First-principles data

With PBEsol, we obtain for the (010) surface of CrGa2Sb2 in Ibam (17.5 Å film) a net magnetization of 0.4 μ_B/atom. With r2SCAN+rVV10, we obtain for Cr$_3$Ru in P4/mmm (remark: doubtful) a net magnetization of 0.5 μ_B/atom.